With HSE06-D3(BJ)//r2SCAN+rVV10, we obtain for the reaction Ru(EtCp)* + H2 → RuH(EtCp)* + H* (with that H on an atom that held the fragment) on non-crystalline HfO<sub>2</sub> with 6.7 OH groups per square nanometre and Ru(EtCp) grafted onto O by reaction of 1,1′-diethylruthenocene with a surface O-H group (EtCpH eliminated) (surface cell area 1.19 nm²) (remark: not checked against measurements; one patch of a glass that a learned potential made; the reference surface relaxed to a lower form) a transition-state energy (relative to the separated reactants) of 0.46 eV and a reaction energy (from the separated reactants to the adsorbed products) of 0.40 eV.

Calculations on the etch step (*O)3Si(OH) + HF(g) → (*O)2SiF(OH) + *OH (HF breaking the Si-O back bond) on a-SiO<sub>2</sub> with a free-OH surface coverage of 1.4 groups/nm² (Si center with Si-O distances of 1.62, 1.64, 1.64 and 1.66 Å before reaction, 1.64 Å bond cleaved, 1.45 nm² simulation cell) with rev-vdW-DF2//r2SCAN+rVV10 (remark: r2SCAN+rVV10 missed its lab check on barriers; one patch of a glass that a learned potential made; one site of one small amorphous model; the surface is metastable, as it has a lower form) yield a transition-state energy (relative to the separated reactants) of 0.49 eV and a reverse barrier of 0.53 eV.

With PBE0-D3(BJ) on r2SCAN+rVV10 geometries, we obtain for the reaction Si-C + NH3 → Si-NH2 + H-C of one molecule with one Si-C bond in SiCO glass without hydrogen (carbon content 9 at.%, represented by Si<sub>42</sub>C<sub>10</sub>O<sub>64</sub>) (for cleavage of one typical Si–C bond of length 1.89 Å, Si center bound to 2 O and 2 C, departing C bound to 4 Si, angles at C of 84°, 103° and 112° to the bond) (remark: barely checked against measurements; the glass is a bond-switching model; probably about 0.2 eV too low, to judge by coupled cluster on molecules) a transition-state energy (relative to the free gas and the empty glass) of 3.47 eV.

Calculations on the reaction [C2H3O2]* + HfCpCl3 → Cl* + [C2H3O2]Hf(C5H5)Cl2* (HfCpCl3 = trichloro(cyclopentadienyl)hafnium) at a full inhibitor layer of acetic acid (bound by AcOH → C2H3O2* + ½ H2; 7.4 per nm²), less one molecule per cell, on bare W(110) (1.48 nm² cell) with rev-vdW-DF2//r2SCAN+rVV10 (remark: not checked against measurements; an unconfirmed saddle) yield a transition-state energy (relative to the separated reactants) of 2.08 eV and an activation barrier (from the adsorbed state) of 2.44 eV.

With HSE06-D3(BJ)//r2SCAN+rVV10, we obtain for the reaction N-H* + Hf(OiPr)4 → N-Hf(OiPr)3* + iPrOH (Hf(OiPr)4 = tetraisopropoxohafnium) at a full inhibitor layer of acetylacetone (enol) (bound by Hacac + NH2* → C5H7O2* + NH3; 3.4 per nm²), less one molecule per cell, on amorphous Si3N4 with 4.3 NH2 and 4.3 NH per nm² (1.16 nm² cell) (remark: not checked against measurements; from a constrained structure, not a true saddle; its edge-sharing tetrahedra may be unusually reactive; one patch of a glass that a learned potential made; the slab has a lower form) a transition-state energy (relative to the separated reactants) of 1.75 eV and a shift of the transition-state energy by the inhibitor (inhibited less uninhibited surface, each at its best site) of 2.97 eV.

Calculations on the reaction O-H* + GaMe3 → O-GaMe2* + CH4 (first ligand exchange) on hydroxylated monoclinic ZrO2(-111), with 2.3 terminal OH, 2.3 bridging OH and 2.3 H2O per nm² (1.33 nm² supercell) with RPBE//r2SCAN+rVV10 (remark: r2SCAN+rVV10 missed its lab check on barriers) yield a transition-state energy (relative to the separated reactants) of 0.77 eV and a reverse barrier (from the adsorbed products) of 1.94 eV.

With r2SCAN+rVV10, we obtain for the reaction RuO4 → RuO3* + O* at a full inhibitor layer of ethanethiol (bound by EtSH → C2H5S* + ½ H2; 6.3 per nm²), less one molecule per cell, on pristine Ru(0001) (surface cell area 1.57 nm²) (remark: not checked against measurements; an unconfirmed saddle; the inhibitors move aside, over an unknown barrier) a transition-state energy (relative to the separated reactants) of -2.95 eV, an activation barrier (from the adsorbed state) of 0.37 eV and a shift of the transition-state energy by the inhibitor (inhibited less uninhibited surface, each at its best site) of 2.32 eV.

With optB88-vdW//r2SCAN+rVV10, we obtain for the reaction Ru(tmm)(CO)3 → Ru(CO)3* + tmm* (Ru(tmm)(CO)3 = tricarbonyl(trimethylenemethane)ruthenium) at a full inhibitor layer of aniline (bound by aniline → C6H6N* + ½ H2; 5.4 per nm²) on pristine Cu(111) (surface cell area 1.48 nm²) (remark: not checked against measurements; a structure isn't fully relaxed; a surface atom is drawn up, over an unknown barrier; from a constrained structure, not a true saddle; its electronic state is in doubt) a transition-state energy (relative to the separated reactants) of 2.87 eV, an activation barrier (from the adsorbed state) of 3.33 eV and a shift of the transition-state energy by the inhibitor (inhibited less uninhibited surface, each at its best site) of 2.97 eV.

With HSE06-D3(BJ)//r2SCAN+rVV10, we obtain for the reaction O-H* + Mo(NtBu)2(NMe2)2 → O-Mo(NtBu)2(NMe2)* + HNMe2 (Mo(NtBu)2(NMe2)2 = bis(tert-butylimido)bis(dimethylamido)molybdenum) at a full inhibitor layer of aniline (bound by aniline + OH* → C6H6N* + H2O; 4.5 per nm²) on amorphous Al<sub>2</sub>O<sub>3</sub> with 7.2 OH per 100 Å² of surface (surface cell area 1.11 nm²) (remark: not checked against measurements; a surface atom is drawn up, over an unknown barrier; from a constrained structure, not a true saddle; one patch of a glass that a learned potential made; the slab has a lower form) a transition-state energy (relative to the separated reactants) of 9.67 eV and a shift of the transition-state energy by the inhibitor (inhibited less uninhibited surface, each at its best site) of 10.87 eV.

Calculations on the reaction Si-H + H2 → Si-H + H2 of one molecule with one Si-H bond in amorphous SiCN:H dielectric whose H atomic fraction is 39% (represented by Si<sub>36</sub>N<sub>22</sub>C<sub>28</sub>H<sub>54</sub>) (one typical bond, r(Si–H) = 1.49 Å, CN(attacked Si) = 1 H + 1 N + 2 C, CN(leaving H) = 1 Si) with r2SCAN on r2SCAN+rVV10 geometries (remark: barely checked against measurements; the glass is a bond-switching model; other bonds change too; probably about 0.2 eV too low, to judge by coupled cluster on molecules) yield a transition-state energy (relative to the free gas and the empty glass) of 2.58 eV and an activation barrier (from the molecule's lowest state beside the bond) of 2.45 eV.

Calculations on the reaction [O]* + Mo(NMe2)4 → NMe2* + [O]Mo(NMe2)3 (Mo(NMe2)4 = tetrakis(dimethylamido)molybdenum) at a full inhibitor layer of acetic acid (bound by AcOH → C2H3O* + O* + ½ H2; 3.9 per nm²) on pristine Mo(110) (surface cell area 1.54 nm²) with optB88-vdW//r2SCAN+rVV10 (remark: not checked against measurements; from a constrained structure, not a true saddle; the true top may be higher) yield a transition-state energy (relative to the separated reactants) of 0.21 eV.

With PBE0-D3(BJ) on r2SCAN+rVV10 geometries, we obtain for the reaction Si-O + H2O → Si-OH + H-O of one molecule with one Si-O bond in Si<sub>27</sub>C<sub>18</sub>O<sub>45</sub>H<sub>54</sub> model of organosilicate glass (SiCOH) with a methyl-to-silicon ratio of 2:3 (one bond selected for low E<sub>TS</sub>, r = 1.63 Å, CN(attacked Si) = 4 O, CN(leaving O) = 2 Si, θ(Si–O–Si) = 126°) (remark: barely checked against measurements; the glass is a bond-switching model; probably about 0.2 eV too low, to judge by coupled cluster on molecules) a transition-state energy (relative to the free gas and the empty glass) of 0.94 eV and an activation barrier (from the molecule's lowest state beside the bond) of 1.35 eV.

Calculations on the reaction Hf(NMe2)4 → C8H23HfN4* + H* (by C-H scission; Hf(NMe2)4 = tetrakis(dimethylamido)hafnium) at a full inhibitor layer of acetylacetone (enol) (bound by Hacac → C5H7O2* + ½ H2; 2.4 per nm²), less one molecule per cell, on bare Pt(111) (1.67 nm² cell) with optB88-vdW//r2SCAN+rVV10 (remark: not checked against measurements) yield a transition-state energy (relative to the separated reactants) of -0.92 eV, an activation barrier (from the adsorbed state) of 0.43 eV, a shift of the transition-state energy by the inhibitor (inhibited less uninhibited surface, each at its best site) of 1.99 eV and a reaction energy (from the separated reactants to the adsorbed products) of -1.49 eV.

Calculations on the reaction Si-O + H2O → Si-OH + H-O of one molecule with one Si-O bond in ZrSiO<sub>4</sub> in non-crystalline form (mean from a sample of 3 typical bonds) with rev-vdW-DF2 on r2SCAN+rVV10 geometries (remark: barely checked against measurements; a learned potential made the glass; probably about 0.2 eV too low, to judge by coupled cluster on molecules; the search is unsure in glasses with a metal; at some sites the attacked bond doesn't fully break; at some sites a higher saddle may lie on the way; at some sites the H passes by way of another atom) yield a transition-state energy (relative to the free gas and the empty glass) of 1.21 eV.

With HSE06-D3(BJ)//r2SCAN+rVV10, we obtain for the reaction O-H* + HfCl4 → O-HfCl3* + HCl at a full inhibitor layer of aniline (bound by aniline + OH* → C6H6N* + H2O; 4.2 per nm²) on Cu2O(100) with 5.6 bridging OH per nm² (a model of copper's native oxide) (1.43 nm² cell) (remark: not checked against measurements) a transition-state energy (relative to the separated reactants) of 1.28 eV, an activation barrier (from the adsorbed state) of 1.83 eV, a shift of the transition-state energy by the inhibitor (inhibited less uninhibited surface, each at its best site) of 2.21 eV, a reaction energy (from the separated reactants to the adsorbed products) of 1.16 eV and a reaction energy (from the separated reactants to the separated products) of 0.76 eV.

With optB88-vdW//r2SCAN+rVV10, we obtain for the reaction [C5H5N]H* + Ru(EtCp)2 → [C5H5N]Ru(EtCp)* + EtCpH (Ru(EtCp)2 = bis(ethylcyclopentadienyl)ruthenium) at a full inhibitor layer of pyridine (bound by pyridine + H* → C5H6N*; 1.4 per nm²) on amorphous TiO<sub>2</sub> with 4.1 OH per 100 Å² of surface (surface cell area 1.46 nm²) (remark: not checked against measurements; one patch of a glass that a learned potential made; the reference layer relaxed to a lower form) a transition-state energy (relative to the separated reactants) of 1.38 eV, an activation barrier (from the adsorbed state) of 2.58 eV, a reaction energy (from the separated reactants to the adsorbed products) of -0.24 eV and a reaction energy (from the separated reactants to the separated products) of 0.50 eV.